First-principles data

formula	space group	method	result
Co2GaSbV2	I-42d, no. 122	r2SCAN shifted to the HSE06 gap	static refractive index n(0) 4.70; ε∞ 22.1; refractive index at a wavelength of 589 nm 8.63; Δn (long-wavelength limit) 0.006; 589 nm birefringence 0.465; direct absorption edge (α = 1 μm⁻¹) 1.76 eV
Cd3O6S	P-1, no. 2	r2SCAN shifted to the HSE06 gap	static refractive index n(0) 1.81; ε∞ 3.28; refractive index at a wavelength of 589 nm 1.85; Δn (long-wavelength limit) 0.020; 589 nm birefringence 0.015; Abbe number Vd 29
KGdTe2O8	Cmcm	r2SCAN shifted to the HSE06 gap	static refractive index n(0) 1.91; ε∞ 3.63; refractive index at a wavelength of 589 nm 1.94; Δn (long-wavelength limit) 0.052; 589 nm birefringence 0.063; Abbe number Vd 33
AcBr3	P6_3/m, no. 176	r2SCAN+rVV10 shifted to the HSE06 gap	static refractive index n(0) 1.96; ε∞ 3.85; refractive index at a wavelength of 589 nm 2.01; Δn (long-wavelength limit) 0.034; 589 nm birefringence 0.036; Abbe number Vd 32